Compound; Symmetry; Method; Remark; Directional harmonic mean hole mass ⟨1/m_h*⟩⁻¹ [m_0]
Al2GaInSb4; Amm2; DFT-r2SCAN; -; 0.131
B2NP; Pmn21; WC; -; 0.373
TiSrBaSeS3; P21; DFT (LDA); doubtful; 1.000
AsSBr; P63mc; rMS-RPBEl; -; 1.052